CsBF4 (Pnma), Rb substituting for Cs, 1 in 4 | r²SCAN | substitution energy 0.1 eV
HfTi3C2N2 (P4mm), V substituting for Ti (site 1 of 3), 1 in 12 | GGA-PBEsol | substitution energy 1.7 eV
Rh₄VMg₃ (No. 166), iron substituting for rhodium (next to 7 Mg, 6 Rh and 1 V), 1 of 16 replaced | GGA-PBEsol | substitution energy 1.6 eV
InAu₁₂Pd₃ (No. 123), zinc substituting for palladium (site 1 of 2), 1 of 6 replaced | GGA-PBEsol | substitution energy -0.2 eV
D022 NbAl3 (I4/mmm), Ni substituting for Nb, 1 in 9 | r2SCAN+rVV10 | substitution energy 1.9 eV
A15 AuV₃, germanium substituting for gold, 1 of 8 replaced | GGA-PBEsol | substitution energy -1.5 eV
CuAu₃ (No. 221), aluminum substituting for gold, 1 of 24 replaced | HSE | substitution energy -0.9 eV
NiCl₂ (No. 186), tellurium substituting for chlorine (site 2 of 2), 1 of 16 replaced | r2SCAN+rVV10 | substitution energy 2.7 eV
monoclinic FeAsO₄ (No. 14), nickel substituting for iron, 1 of 8 replaced | AM05 (remark: not the ground state; doubtful: it includes the strain energy of another functional's geometry) | substitution energy 2.0 eV
BaPd6Ge4 (P-6m2), Sn substituting for Ge (9-fold site), 1 in 12 | HSE (remark: doubtful: it includes the strain energy of another functional's geometry) | substitution energy 0.0 eV
Ni₃Co₄FeB₄ (No. 38), manganese substituting for cobalt (next to 4 B, 2 Co and 9 Ni), 1 of 12 replaced | GGA-PBEsol (remark: doubtful) | substitution energy 0.1 eV
Pt₃SnZrSe₁₀ (No. 156), bismuth substituting for selenium (site 7 of 10), 1 of 30 replaced | optB88-vdW (remark: doubtful: it includes the strain energy of another functional's geometry) | substitution energy 0.6 eV